First-principles data

DFT-PBE run on GeP3 in R-3m finished: density of states N(E) averaged over approximately EF ± 0.2 eV = 0.215 states/eV per atom
RPBE run on MoGaSi in P3212, (0001) surface, 13.2 Å film finished: density of states N(E) averaged over approximately EF ± 0.2 eV = 0.644 states/eV per atom